Hf3ZrZn2In5 (Pm) by PET-OMat-S (machine-learned potential) → shear modulus (Hill average) 48.58 GPa, Young's modulus (Hill average) 123.4 GPa, highest zone-centre vibration of the computed cell 199.4 cm⁻¹, energy of mixing from Zr4Zn2In5 and Hf4Zn2In5 in the P2/m structure 1.419 meV/atom, Poisson's ratio (Hill average) 0.270, longitudinal speed of sound in a polycrystal 4.006 km/s
Sr2ZrPbO6 (R3, no. 146) by SevenNet-l3i5 (machine-learned potential) → shear modulus (Hill average) 54.01 GPa, Young's modulus (Hill average) 140.3 GPa, elastic constant C11 226.9 GPa, elastic constant C12 103.4 GPa, elastic constant C13 74.19 GPa, elastic constant C33 136.4 GPa
CaVGe3 (P63/mmc, no. 194) by PET-OMAD-S (machine-learned potential) → shear modulus (Hill average) 42.32 GPa, Young's modulus (Hill average) 110.4 GPa, elastic constant C11 162.7 GPa, elastic constant C12 84.20 GPa, elastic constant C13 50.36 GPa, elastic constant C33 153.9 GPa
Mo2NiPd11Zn2 (I4/mmm, no. 139) by PET-OMat-S (machine-learned potential) → shear modulus (Hill average) 70.45 GPa, Young's modulus (Hill average) 185.6 GPa, highest zone-centre vibration of the computed cell 233.5 cm⁻¹, energy of mixing from MoPd6Zn and MoNi6Zn in the P4/mmm structure -2.947 meV/atom, Poisson's ratio (Hill average) 0.317, longitudinal speed of sound in a polycrystal 4.917 km/s
WC-type vanadium nitride (P-6m2, no. 187) by PET-MAD-S 1.6 (machine-learned potential) → shear modulus (Hill average) 259.0 GPa, Young's modulus (Hill average) 602.8 GPa, elastic constant C11 626.4 GPa, elastic constant C12 140.7 GPa, elastic constant C13 83.67 GPa, elastic constant C33 832.0 GPa [observed: VN (NaCl type, Fm-3m): shear modulus 142 GPa; VN (cubic, Fm-3m): Young's modulus 380 GPa (298 K)]
BeCdSe2 (Pmn21, no. 31) by DFT (PBEsol) → shear modulus (Hill average) 27.62 GPa, Young's modulus (Hill average) 72.01 GPa, Poisson's ratio (Hill average) 0.303, longitudinal speed of sound in a polycrystal 4.285 km/s, transverse speed of sound in a polycrystal 2.276 km/s
RhPt4Pd7 (P-3m1, no. 164) by PET-OMat-S (machine-learned potential) → shear modulus (Hill average) 51.68 GPa, Young's modulus (Hill average) 142.6 GPa, elastic constant C11 298.5 GPa, elastic constant C12 158.9 GPa, elastic constant C13 143.2 GPa, elastic constant C33 290.4 GPa
Ga4SnSb2S (Fmm2, no. 42) by r2SCAN meta-GGA → shear modulus (Hill average) 29.19 GPa, Young's modulus (Hill average) 73.22 GPa, highest zone-centre vibration of the computed cell 247.4 cm⁻¹, Poisson's ratio (Hill average) 0.254, longitudinal speed of sound in a polycrystal 4.139 km/s, transverse speed of sound in a polycrystal 2.377 km/s
LaSc5Rh4 (P4/mmm, no. 123) by PET-OMat-S (machine-learned potential) → shear modulus (Hill average) 42.47 GPa, Young's modulus (Hill average) 108.3 GPa, elastic constant C11 168.5 GPa, elastic constant C12 60.52 GPa, elastic constant C13 49.45 GPa, elastic constant C33 96.00 GPa
ScZrRuGa (P4mm, no. 99) by PET-OMAD-S (machine-learned potential) → shear modulus (Hill average) 53.99 GPa, Young's modulus (Hill average) 140.9 GPa, elastic constant C11 190.0 GPa, elastic constant C12 89.75 GPa, elastic constant C13 95.19 GPa, elastic constant C33 148.4 GPa
lanthanum lutetium oxide (LaLuO3) (C2/m, no. 12) by HSE06 hybrid DFT → shear modulus (Hill average) 45.70 GPa, Young's modulus (Hill average) 122.7 GPa, Poisson's ratio (Hill average) 0.342, longitudinal speed of sound in a polycrystal 4.825 km/s, transverse speed of sound in a polycrystal 2.366 km/s, elastic Debye temperature 322.8 K
Ni5Cu6 (C2/m) by SevenNet-0 (machine-learned potential) → shear modulus (Hill average) 52.45 GPa, Young's modulus (Hill average) 142.8 GPa, Poisson's ratio (Hill average) 0.361, longitudinal speed of sound in a polycrystal 5.184 km/s, transverse speed of sound in a polycrystal 2.414 km/s, elastic Debye temperature 360.5 K
Rb2Ag2HfTe4 (C222, no. 21) by r2SCAN meta-GGA → shear modulus (Hill average) 9.89 GPa, Young's modulus (Hill average) 25.46 GPa, Poisson's ratio (Hill average) 0.287, longitudinal speed of sound in a polycrystal 2.432 km/s, transverse speed of sound in a polycrystal 1.330 km/s, elastic Debye temperature 134.4 K
Sn2SiGeN4 (Cm) by PET-OMat-S (machine-learned potential) → shear modulus (Hill average) 81.40 GPa, Young's modulus (Hill average) 196.2 GPa, highest zone-centre vibration of the computed cell 845.0 cm⁻¹, energy of mixing from SnGeN2 and SnSiN2 in the Ima2 structure 1.622 meV/atom, Poisson's ratio (Hill average) 0.205, longitudinal speed of sound in a polycrystal 6.050 km/s
RaAs2O6 (P-31m) by PET-MAD-S 1.6 (machine-learned potential) → shear modulus (Hill average) 54.68 GPa, Young's modulus (Hill average) 140.0 GPa, elastic constant C11 225.2 GPa, elastic constant C12 80.46 GPa, elastic constant C13 60.92 GPa, elastic constant C33 136.6 GPa
Zr2TiS4Se2 (Cm, no. 8) by PET-OMat-S+D3(BJ) (machine-learned potential) → shear modulus (Hill average) 27.92 GPa, Young's modulus (Hill average) 68.06 GPa, Poisson's ratio (Hill average) 0.219